Q: What does Boltzmann equation in r2SCAN, with Cd's mass set to 200.6 give for Cd2S3Zn [Cmc21, #36] (temperature: 300, mass of: Cd, mass: 200.6)?
A: The average lattice thermal conductivity at room temperature (BTE, r2SCAN) with the atomic mass of one element changed is 5.65 W/(m·K), the largest principal value of the r2SCAN BTE lattice thermal conductivity tensor at room temperature with the mass of one element artificially altered is 6.08 W/(m·K), the lattice thermal conductivity along the least conductive direction at room temperature (BTE, r2SCAN, one element's atomic mass modified) is 5.30 W/(m·K), the r2SCAN-BTE phonon thermal conductivity anisotropy factor (highest/lowest direction) at room temperature after changing the atomic mass of one element is 1.15, the mean phonon thermal conductivity of the isotopically pure crystal at room temperature from the Boltzmann transport equation in r2SCAN, with the mass of one element altered is 5.86 W/(m·K) and the mean relative phonon linewidth at room temperature (BTE, r2SCAN, one element's mass changed) is 1.00 %.

Q: What does Boltzmann equation in r2SCAN, with Se's mass set to 32.1 give for Ca4SeS3 [Pm-3m] (temperature: 300, grain: 20, mass of: Se, mass: 32.1)?
A: The average lattice thermal conductivity at room temperature (BTE, r2SCAN) with the atomic mass of one element changed is 17.39 W/(m·K), the largest principal value of the r2SCAN BTE lattice thermal conductivity tensor at room temperature with the mass of one element artificially altered is 17.39 W/(m·K), the lattice thermal conductivity along the least conductive direction at room temperature (BTE, r2SCAN, one element's atomic mass modified) is 17.39 W/(m·K), the r2SCAN-BTE phonon thermal conductivity anisotropy factor (highest/lowest direction) at room temperature after changing the atomic mass of one element is 1.00, the mean phonon thermal conductivity of the isotopically pure crystal at room temperature from the Boltzmann transport equation in r2SCAN, with the mass of one element altered is 18.17 W/(m·K) and the mean relative phonon linewidth at room temperature (BTE, r2SCAN, one element's mass changed) is 0.82 %.

Task: estimate the Boltzmann equation in r2SCAN, with Sn's mass set to 72.6 result for OsSn [P213] (temperature: 300, mass of: Sn, mass: 72.6).
Answer: average lattice thermal conductivity at room temperature (BTE, r2SCAN) with the atomic mass of one element changed 3.86 W/(m·K), largest principal value of the r2SCAN BTE lattice thermal conductivity tensor at room temperature with the mass of one element artificially altered 3.86 W/(m·K), lattice thermal conductivity along the least conductive direction at room temperature (BTE, r2SCAN, one element's atomic mass modified) 3.86 W/(m·K), r2SCAN-BTE phonon thermal conductivity anisotropy factor (highest/lowest direction) at room temperature after changing the atomic mass of one element 1.00, mean phonon thermal conductivity of the isotopically pure crystal at room temperature from the Boltzmann transport equation in r2SCAN, with the mass of one element altered 3.88 W/(m·K) and mean relative phonon linewidth at room temperature (BTE, r2SCAN, one element's mass changed) 1.66 %

Task: estimate the Boltzmann equation in r2SCAN, with In's mass set to 45 result for hexagonal GaInO3 (temperature: 300, grain: 20, mass of: In, mass: 45.0).
Answer: average lattice thermal conductivity at room temperature (BTE, r2SCAN) with the atomic mass of one element changed 24.96 W/(m·K), largest principal value of the r2SCAN BTE lattice thermal conductivity tensor at room temperature with the mass of one element artificially altered 26.37 W/(m·K), lattice thermal conductivity along the least conductive direction at room temperature (BTE, r2SCAN, one element's atomic mass modified) 22.13 W/(m·K), r2SCAN-BTE phonon thermal conductivity anisotropy factor (highest/lowest direction) at room temperature after changing the atomic mass of one element 1.19, mean phonon thermal conductivity of the isotopically pure crystal at room temperature from the Boltzmann transport equation in r2SCAN, with the mass of one element altered 25.14 W/(m·K) and mean relative phonon linewidth at room temperature (BTE, r2SCAN, one element's mass changed) 1.40 %

Task: estimate the Boltzmann equation in r2SCAN+rVV10, with Cu's mass set to 107.9 result for BeCu2SiTe4 [I-4, #82] (temperature: 300, mass of: Cu, mass: 107.9).
Answer: average lattice thermal conductivity at room temperature (BTE, r2SCAN) with the atomic mass of one element changed 7.57 W/(m·K), largest principal value of the r2SCAN BTE lattice thermal conductivity tensor at room temperature with the mass of one element artificially altered 7.65 W/(m·K), lattice thermal conductivity along the least conductive direction at room temperature (BTE, r2SCAN, one element's atomic mass modified) 7.41 W/(m·K), r2SCAN-BTE phonon thermal conductivity anisotropy factor (highest/lowest direction) at room temperature after changing the atomic mass of one element 1.03, mean phonon thermal conductivity of the isotopically pure crystal at room temperature from the Boltzmann transport equation in r2SCAN, with the mass of one element altered 7.73 W/(m·K) and mean relative phonon linewidth at room temperature (BTE, r2SCAN, one element's mass changed) 0.90 %

Task: estimate the Boltzmann equation in r2SCAN, with N's mass set to 56 result for YWN2 [P-1] (temperature: 300, grain: 20, mass of: N, mass: 56.0) (remark: without scattering by electrons).
Answer: average lattice thermal conductivity at room temperature (BTE, r2SCAN) with the atomic mass of one element changed 8.09 W/(m·K), largest principal value of the r2SCAN BTE lattice thermal conductivity tensor at room temperature with the mass of one element artificially altered 8.61 W/(m·K), lattice thermal conductivity along the least conductive direction at room temperature (BTE, r2SCAN, one element's atomic mass modified) 7.21 W/(m·K), r2SCAN-BTE phonon thermal conductivity anisotropy factor (highest/lowest direction) at room temperature after changing the atomic mass of one element 1.19, mean phonon thermal conductivity of the isotopically pure crystal at room temperature from the Boltzmann transport equation in r2SCAN, with the mass of one element altered 8.12 W/(m·K) and a-axis lattice thermal conductivity κ_lat at room temperature with mass substitution on one element (r2SCAN, phonon BTE) 8.60 W/(m·K)

Task: estimate the Boltzmann equation in r2SCAN, with Sr's mass set to 300 result for SrAl2S4 [Cccm] (temperature: 300, grain: 20, mass of: Sr, mass: 300.0).
Answer: average lattice thermal conductivity at room temperature (BTE, r2SCAN) with the atomic mass of one element changed 4.11 W/(m·K), largest principal value of the r2SCAN BTE lattice thermal conductivity tensor at room temperature with the mass of one element artificially altered 8.44 W/(m·K), lattice thermal conductivity along the least conductive direction at room temperature (BTE, r2SCAN, one element's atomic mass modified) 1.95 W/(m·K), r2SCAN-BTE phonon thermal conductivity anisotropy factor (highest/lowest direction) at room temperature after changing the atomic mass of one element 4.33, mean phonon thermal conductivity of the isotopically pure crystal at room temperature from the Boltzmann transport equation in r2SCAN, with the mass of one element altered 4.16 W/(m·K) and mean relative phonon linewidth at room temperature (BTE, r2SCAN, one element's mass changed) 1.70 %

Q: What does Boltzmann equation in r2SCAN, with Ag's mass set to 24 give for AgMn4Se8 [F-43m] (temperature: 300, mass of: Ag, mass: 24.0) (remark: without scattering by electrons or spins; metallic, and in good metals electrons carry most of the heat; the lattice part leaves out scattering by electrons, so may be too high)?
A: The average lattice thermal conductivity at room temperature (BTE, r2SCAN) with the atomic mass of one element changed is 3.51 W/(m·K), the largest principal value of the r2SCAN BTE lattice thermal conductivity tensor at room temperature with the mass of one element artificially altered is 3.51 W/(m·K), the lattice thermal conductivity along the least conductive direction at room temperature (BTE, r2SCAN, one element's atomic mass modified) is 3.51 W/(m·K), the r2SCAN-BTE phonon thermal conductivity anisotropy factor (highest/lowest direction) at room temperature after changing the atomic mass of one element is 1.00, the mean phonon thermal conductivity of the isotopically pure crystal at room temperature from the Boltzmann transport equation in r2SCAN, with the mass of one element altered is 3.56 W/(m·K) and the a-axis lattice thermal conductivity κ_lat at room temperature with mass substitution on one element (r2SCAN, phonon BTE) is 3.51 W/(m·K).

Task: estimate the Boltzmann equation in r2SCAN, with Mg's mass set to 63.3 result for Mg3Se2S [Cmc21] (temperature: 300, mass of: Mg, mass: 63.3).
Answer: average lattice thermal conductivity at room temperature (BTE, r2SCAN) with the atomic mass of one element changed 11.37 W/(m·K), largest principal value of the r2SCAN BTE lattice thermal conductivity tensor at room temperature with the mass of one element artificially altered 12.10 W/(m·K), lattice thermal conductivity along the least conductive direction at room temperature (BTE, r2SCAN, one element's atomic mass modified) 10.74 W/(m·K), r2SCAN-BTE phonon thermal conductivity anisotropy factor (highest/lowest direction) at room temperature after changing the atomic mass of one element 1.13, mean phonon thermal conductivity of the isotopically pure crystal at room temperature from the Boltzmann transport equation in r2SCAN, with the mass of one element altered 11.93 W/(m·K) and mean relative phonon linewidth at room temperature (BTE, r2SCAN, one element's mass changed) 0.95 %

Q: What does Boltzmann equation in r2SCAN+rVV10, with P's mass set to 118.7 give for BeSnP2 [I-42d] (temperature: 300, mass of: P, mass: 118.7)?
A: The average lattice thermal conductivity at room temperature (BTE, r2SCAN) with the atomic mass of one element changed is 29.93 W/(m·K), the largest principal value of the r2SCAN BTE lattice thermal conductivity tensor at room temperature with the mass of one element artificially altered is 30.47 W/(m·K), the lattice thermal conductivity along the least conductive direction at room temperature (BTE, r2SCAN, one element's atomic mass modified) is 28.85 W/(m·K), the r2SCAN-BTE phonon thermal conductivity anisotropy factor (highest/lowest direction) at room temperature after changing the atomic mass of one element is 1.06, the mean phonon thermal conductivity of the isotopically pure crystal at room temperature from the Boltzmann transport equation in r2SCAN, with the mass of one element altered is 30.91 W/(m·K) and the mean relative phonon linewidth at room temperature (BTE, r2SCAN, one element's mass changed) is 0.30 %.

Q: What does Boltzmann equation in r2SCAN, with Al's mass set to 114.8 give for AlInO3 [P63/mmc, #194] (temperature: 300, mass of: Al, mass: 114.8)?
A: The average lattice thermal conductivity at room temperature (BTE, r2SCAN) with the atomic mass of one element changed is 31.52 W/(m·K), the largest principal value of the r2SCAN BTE lattice thermal conductivity tensor at room temperature with the mass of one element artificially altered is 32.16 W/(m·K), the lattice thermal conductivity along the least conductive direction at room temperature (BTE, r2SCAN, one element's atomic mass modified) is 30.25 W/(m·K), the r2SCAN-BTE phonon thermal conductivity anisotropy factor (highest/lowest direction) at room temperature after changing the atomic mass of one element is 1.06, the mean phonon thermal conductivity of the isotopically pure crystal at room temperature from the Boltzmann transport equation in r2SCAN, with the mass of one element altered is 31.55 W/(m·K) and the mean relative phonon linewidth at room temperature (BTE, r2SCAN, one element's mass changed) is 1.30 %.

Q: What does Boltzmann equation in r2SCAN+rVV10, with Al's mass set to 115 give for AlGeTe3 [P-31m, #162] (temperature: 300, mass of: Al, mass: 115.0)?
A: The average lattice thermal conductivity at room temperature (BTE, r2SCAN) with the atomic mass of one element changed is 2.87 W/(m·K), the largest principal value of the r2SCAN BTE lattice thermal conductivity tensor at room temperature with the mass of one element artificially altered is 3.84 W/(m·K), the lattice thermal conductivity along the least conductive direction at room temperature (BTE, r2SCAN, one element's atomic mass modified) is 0.92 W/(m·K), the r2SCAN-BTE phonon thermal conductivity anisotropy factor (highest/lowest direction) at room temperature after changing the atomic mass of one element is 4.15, the mean phonon thermal conductivity of the isotopically pure crystal at room temperature from the Boltzmann transport equation in r2SCAN, with the mass of one element altered is 2.90 W/(m·K) and the mean relative phonon linewidth at room temperature (BTE, r2SCAN, one element's mass changed) is 1.85 %.

Q: What does Boltzmann equation in r2SCAN+D4, with Se's mass set to 127.6 give for SSeSi [P21/c, #14] (temperature: 300, mass of: Se, mass: 127.6)?
A: The average lattice thermal conductivity at room temperature (BTE, r2SCAN) with the atomic mass of one element changed is 2.87 W/(m·K), the largest principal value of the r2SCAN BTE lattice thermal conductivity tensor at room temperature with the mass of one element artificially altered is 5.63 W/(m·K), the lattice thermal conductivity along the least conductive direction at room temperature (BTE, r2SCAN, one element's atomic mass modified) is 0.70 W/(m·K), the r2SCAN-BTE phonon thermal conductivity anisotropy factor (highest/lowest direction) at room temperature after changing the atomic mass of one element is 8.08, the mean phonon thermal conductivity of the isotopically pure crystal at room temperature from the Boltzmann transport equation in r2SCAN, with the mass of one element altered is 2.97 W/(m·K) and the mean relative phonon linewidth at room temperature (BTE, r2SCAN, one element's mass changed) is 0.88 %.

Q: What does Boltzmann equation in r2SCAN+rVV10, with Mg's mass set to 9 give for Be2MgSe3 [Cc, #9] (temperature: 300, mass of: Mg, mass: 9.0)?
A: The average lattice thermal conductivity at room temperature (BTE, r2SCAN) with the atomic mass of one element changed is 22.65 W/(m·K), the largest principal value of the r2SCAN BTE lattice thermal conductivity tensor at room temperature with the mass of one element artificially altered is 23.62 W/(m·K), the lattice thermal conductivity along the least conductive direction at room temperature (BTE, r2SCAN, one element's atomic mass modified) is 21.93 W/(m·K), the r2SCAN-BTE phonon thermal conductivity anisotropy factor (highest/lowest direction) at room temperature after changing the atomic mass of one element is 1.08, the mean phonon thermal conductivity of the isotopically pure crystal at room temperature from the Boltzmann transport equation in r2SCAN, with the mass of one element altered is 27.49 W/(m·K) and the mean relative phonon linewidth at room temperature (BTE, r2SCAN, one element's mass changed) is 0.50 %.

Task: estimate the Boltzmann equation in r2SCAN, with Mg's mass set to 112.4 result for Mg2P4SiSn [I-4, #82] (temperature: 300, mass of: Mg, mass: 112.4).
Answer: average lattice thermal conductivity at room temperature (BTE, r2SCAN) with the atomic mass of one element changed 14.87 W/(m·K), largest principal value of the r2SCAN BTE lattice thermal conductivity tensor at room temperature with the mass of one element artificially altered 15.01 W/(m·K), lattice thermal conductivity along the least conductive direction at room temperature (BTE, r2SCAN, one element's atomic mass modified) 14.59 W/(m·K), r2SCAN-BTE phonon thermal conductivity anisotropy factor (highest/lowest direction) at room temperature after changing the atomic mass of one element 1.03, mean phonon thermal conductivity of the isotopically pure crystal at room temperature from the Boltzmann transport equation in r2SCAN, with the mass of one element altered 16.13 W/(m·K) and mean relative phonon linewidth at room temperature (BTE, r2SCAN, one element's mass changed) 0.69 %

Q: What does Boltzmann equation in r2SCAN, with Zn's mass set to 9 give for chalcopyrite zinc silicon phosphide (temperature: 300, mass of: Zn, mass: 9.0)?
A: The average lattice thermal conductivity at room temperature (BTE, r2SCAN) with the atomic mass of one element changed is 89.43 W/(m·K), the largest principal value of the r2SCAN BTE lattice thermal conductivity tensor at room temperature with the mass of one element artificially altered is 93.87 W/(m·K), the lattice thermal conductivity along the least conductive direction at room temperature (BTE, r2SCAN, one element's atomic mass modified) is 87.21 W/(m·K), the r2SCAN-BTE phonon thermal conductivity anisotropy factor (highest/lowest direction) at room temperature after changing the atomic mass of one element is 1.08, the mean phonon thermal conductivity of the isotopically pure crystal at room temperature from the Boltzmann transport equation in r2SCAN, with the mass of one element altered is 91.09 W/(m·K) and the mean relative phonon linewidth at room temperature (BTE, r2SCAN, one element's mass changed) is 0.32 %.

Q: What does Boltzmann equation in r2SCAN+rVV10, with Sc's mass set to 114.8 give for BiScS3 [Pnma] (temperature: 300, mass of: Sc, mass: 114.8)?
A: The average lattice thermal conductivity at room temperature (BTE, r2SCAN) with the atomic mass of one element changed is 2.24 W/(m·K), the largest principal value of the r2SCAN BTE lattice thermal conductivity tensor at room temperature with the mass of one element artificially altered is 4.06 W/(m·K), the lattice thermal conductivity along the least conductive direction at room temperature (BTE, r2SCAN, one element's atomic mass modified) is 1.15 W/(m·K), the r2SCAN-BTE phonon thermal conductivity anisotropy factor (highest/lowest direction) at room temperature after changing the atomic mass of one element is 3.53, the mean phonon thermal conductivity of the isotopically pure crystal at room temperature from the Boltzmann transport equation in r2SCAN, with the mass of one element altered is 2.25 W/(m·K) and the mean relative phonon linewidth at room temperature (BTE, r2SCAN, one element's mass changed) is 2.34 %.

Task: estimate the Boltzmann equation in r2SCAN, with Sb's mass set to 300 result for byströmite (magnesium antimonate) (temperature: 300, mass of: Sb, mass: 300.0).
Answer: average lattice thermal conductivity at room temperature (BTE, r2SCAN) with the atomic mass of one element changed 27.35 W/(m·K), largest principal value of the r2SCAN BTE lattice thermal conductivity tensor at room temperature with the mass of one element artificially altered 29.12 W/(m·K), lattice thermal conductivity along the least conductive direction at room temperature (BTE, r2SCAN, one element's atomic mass modified) 26.46 W/(m·K), r2SCAN-BTE phonon thermal conductivity anisotropy factor (highest/lowest direction) at room temperature after changing the atomic mass of one element 1.10, mean phonon thermal conductivity of the isotopically pure crystal at room temperature from the Boltzmann transport equation in r2SCAN, with the mass of one element altered 27.92 W/(m·K) and mean relative phonon linewidth at room temperature (BTE, r2SCAN, one element's mass changed) 0.82 %

Q: What does Boltzmann equation in r2SCAN, with Hg's mass set to 118.7 give for HgB4O7 [Pmn21] (temperature: 300, mass of: Hg, mass: 118.7)?
A: The average lattice thermal conductivity at room temperature (BTE, r2SCAN) with the atomic mass of one element changed is 6.48 W/(m·K), the largest principal value of the r2SCAN BTE lattice thermal conductivity tensor at room temperature with the mass of one element artificially altered is 8.27 W/(m·K), the lattice thermal conductivity along the least conductive direction at room temperature (BTE, r2SCAN, one element's atomic mass modified) is 3.91 W/(m·K), the r2SCAN-BTE phonon thermal conductivity anisotropy factor (highest/lowest direction) at room temperature after changing the atomic mass of one element is 2.11, the mean phonon thermal conductivity of the isotopically pure crystal at room temperature from the Boltzmann transport equation in r2SCAN, with the mass of one element altered is 6.68 W/(m·K) and the mean relative phonon linewidth at room temperature (BTE, r2SCAN, one element's mass changed) is 1.37 %.

Task: estimate the Boltzmann equation in r2SCAN, with N's mass set to 31 result for wurtzite gallium nitride [P63mc, #186] (temperature: 300, mass of: N, mass: 31.0).
Answer: average lattice thermal conductivity at room temperature (BTE, r2SCAN) with the atomic mass of one element changed 150.57 W/(m·K), largest principal value of the r2SCAN BTE lattice thermal conductivity tensor at room temperature with the mass of one element artificially altered 152.52 W/(m·K), lattice thermal conductivity along the least conductive direction at room temperature (BTE, r2SCAN, one element's atomic mass modified) 146.67 W/(m·K), r2SCAN-BTE phonon thermal conductivity anisotropy factor (highest/lowest direction) at room temperature after changing the atomic mass of one element 1.04, mean phonon thermal conductivity of the isotopically pure crystal at room temperature from the Boltzmann transport equation in r2SCAN, with the mass of one element altered 157.79 W/(m·K) and mean relative phonon linewidth at room temperature (BTE, r2SCAN, one element's mass changed) 0.31 %

Task: estimate the Boltzmann equation in r2SCAN, with B's mass set to 40 result for B4WY [Pbam, #55] (temperature: 300, mass of: B, mass: 40.0).
Answer: average lattice thermal conductivity at room temperature (BTE, r2SCAN) with the atomic mass of one element changed 19.48 W/(m·K), largest principal value of the r2SCAN BTE lattice thermal conductivity tensor at room temperature with the mass of one element artificially altered 22.71 W/(m·K), lattice thermal conductivity along the least conductive direction at room temperature (BTE, r2SCAN, one element's atomic mass modified) 16.85 W/(m·K), r2SCAN-BTE phonon thermal conductivity anisotropy factor (highest/lowest direction) at room temperature after changing the atomic mass of one element 1.35, mean phonon thermal conductivity of the isotopically pure crystal at room temperature from the Boltzmann transport equation in r2SCAN, with the mass of one element altered 20.91 W/(m·K) and mean relative phonon linewidth at room temperature (BTE, r2SCAN, one element's mass changed) 0.31 %

Q: What does Boltzmann equation in r2SCAN+rVV10, with Se's mass set to 32.1 give for hafnium triselenide (HfSe3) [P21/m, #11] (temperature: 300, mass of: Se, mass: 32.1)?
A: The average lattice thermal conductivity at room temperature (BTE, r2SCAN) with the atomic mass of one element changed is 6.87 W/(m·K), the largest principal value of the r2SCAN BTE lattice thermal conductivity tensor at room temperature with the mass of one element artificially altered is 13.22 W/(m·K), the lattice thermal conductivity along the least conductive direction at room temperature (BTE, r2SCAN, one element's atomic mass modified) is 1.07 W/(m·K), the r2SCAN-BTE phonon thermal conductivity anisotropy factor (highest/lowest direction) at room temperature after changing the atomic mass of one element is 12.31, the mean phonon thermal conductivity of the isotopically pure crystal at room temperature from the Boltzmann transport equation in r2SCAN, with the mass of one element altered is 6.95 W/(m·K) and the mean relative phonon linewidth at room temperature (BTE, r2SCAN, one element's mass changed) is 2.29 %.

Task: estimate the Boltzmann equation in r2SCAN, with Cu's mass set to 39.3 result for chalcopyrite BCuSe2 (temperature: 300, mass of: Cu, mass: 39.3).
Answer: average lattice thermal conductivity at room temperature (BTE, r2SCAN) with the atomic mass of one element changed 10.40 W/(m·K), largest principal value of the r2SCAN BTE lattice thermal conductivity tensor at room temperature with the mass of one element artificially altered 10.99 W/(m·K), lattice thermal conductivity along the least conductive direction at room temperature (BTE, r2SCAN, one element's atomic mass modified) 10.11 W/(m·K), r2SCAN-BTE phonon thermal conductivity anisotropy factor (highest/lowest direction) at room temperature after changing the atomic mass of one element 1.09, mean phonon thermal conductivity of the isotopically pure crystal at room temperature from the Boltzmann transport equation in r2SCAN, with the mass of one element altered 10.85 W/(m·K) and mean relative phonon linewidth at room temperature (BTE, r2SCAN, one element's mass changed) 1.10 %

Task: estimate the Boltzmann equation in r2SCAN+rVV10, with Be's mass set to 112.4 result for BeCdP4Sn2 [I-4, #82] (temperature: 300, mass of: Be, mass: 112.4).
Answer: average lattice thermal conductivity at room temperature (BTE, r2SCAN) with the atomic mass of one element changed 25.57 W/(m·K), largest principal value of the r2SCAN BTE lattice thermal conductivity tensor at room temperature with the mass of one element artificially altered 25.71 W/(m·K), lattice thermal conductivity along the least conductive direction at room temperature (BTE, r2SCAN, one element's atomic mass modified) 25.30 W/(m·K), r2SCAN-BTE phonon thermal conductivity anisotropy factor (highest/lowest direction) at room temperature after changing the atomic mass of one element 1.02, mean phonon thermal conductivity of the isotopically pure crystal at room temperature from the Boltzmann transport equation in r2SCAN, with the mass of one element altered 27.21 W/(m·K) and mean relative phonon linewidth at room temperature (BTE, r2SCAN, one element's mass changed) 0.38 %